DFT results

We ran CCSD(T)//ωB97X-D3(BJ) on gaseous PtI4 (name: platinum tetraiodide) (remark: not checked against measurements; probably a little low, as the bonds to iodine come out too short) and found that its vertical electron affinity (VEA) is 4.09 eV and its vertical photodetachment energy of the anion is 4.30 eV.

We ran r2SCAN on Y3Cu4Sn4 (Immm) (r2SCAN structure, axes a < b < c) and found that its ⟨vF⟩ is 6.78 ×10⁵ m/s.

When the Nb_In defect in ZnInGaO₄ (R3m) (ordered host, 1×10²⁰ defects per cm³ in charge state +2, excluding free-carrier scattering) is calculated with r2SCAN + T-matrix and Boltzmann transport (remark: this method missed its lab check on dopants that give free carriers; the defect's scattering is probably a little low; the change in the bonds probably reaches beyond the atoms calculated; the real, disordered material conducts heat much less well), the mode-averaged phonon-defect scattering rate at ν = 0.5 THz is 0.024 ns⁻¹, the mode-averaged phonon-defect scattering rate at ν = 1 THz is 0.31 ns⁻¹, the mode-averaged phonon-defect scattering rate at ν = 1.5 THz is 2.1 ns⁻¹, the mode-averaged phonon-defect scattering rate at ν = 2 THz is 52 ns⁻¹, the mode-averaged phonon-defect scattering rate at ν = 3 THz is 60 ns⁻¹ and the mode-averaged phonon-defect scattering rate at ν = 4 THz is 74 ns⁻¹.

We ran r2SCAN ΔSCF on r2SCAN+rVV10 geometries on a C atom (bonded to 3 H and C) of intact adsorbed SiMe3(OEt) on pristine TiN (100) facet (at a coverage of 0.86/nm²) (remark: not checked against measurements) and found that its initial-state part of the C 1s shift (relative to C bonded to 3 H and C in gaseous SiMe3(OEt), after adding the adsorbate-free surface's work function) is 0.72 eV.

We ran r2SCAN+rVV10 on acetone adsorbed on bare Mo(110) (coverage 0.89 × 10¹⁴ cm⁻², molecular state) and found that its slab deformation energy is 0.20 eV, its E_def(adsorbate) is 2.58 eV, its interaction energy (E_int) of the distorted fragments, adsorbate and surface is -4.93 eV and its Ec^nl contribution to E_ads is -0.43 eV.

We ran r2SCAN+rVV10 on the etch step Cl2(g) → Cl (on a further Si) + Cl (on a further Si), with the surface's Ge-Si and Ge-Si parted (the first reaction of Cl2 near the Ge-Ge back bond of (*Ge)2(*SiH)GeH) on Si₀.₅Ge₀.₅(100) 2×1 with a single H bonded to each dimer atom (periodic surface cell, 1.22 nm² in area) (remark: this method missed its lab check on barriers; a lower path may exist; another bond may react more easily; one random arrangement of the alloy; the path was followed in a higher electronic state) and found that its activation barrier relative to the adsorbed state is 0.27 eV, its ETS relative to the separated reactants is -0.03 eV, its activation energy of the reverse reaction, measured from an intermediate is 1.90 eV and its overall energy barrier (largest energy rise from any state to any later state) is 0.58 eV.

When the Agᵢ defect in polar orthorhombic HfO₂ (Pca2₁) (chemical potentials referenced to the elemental phases) is calculated with rev-vdW-DF2 with HSE06 band edges (remark: a lower state may be missing; not checked against measurements), the defect formation energy with EF halfway between the VBM and CBM is 6.16 eV and the lowest-formation-energy charge state at midgap is 1 e.

When SiClI₃ adsorbate on NbSi₂(101̄2), Si-terminated is calculated with detailed balance with unit sticking on rev-vdW-DF2 (remark: this method missed its lab check on binding energies), the log10 of the rate constant for desorption in s⁻¹ at 200 °C is 8.9, the log10 of the rate constant for desorption in s⁻¹ at 300 °C is 10.3 and the log10 of the rate constant for desorption in s⁻¹ at 400 °C is 11.2.